Calculated properties

At the DD-PBE0 on HSE06 geometries level, C on N's site next to interstitial H in h-BN (P63/mmc) (at the measured lattice, charge -1, spin 1/2, about C3v symmetry) (remark: this charge is never the stable one) shows a total spin population on the B atoms of 0.65 electrons, a total spin population on the C atoms of 0.08 electrons, a total spin population on the H atoms of 0.19 electrons and a total spin population on the N atoms of 0.09 electrons.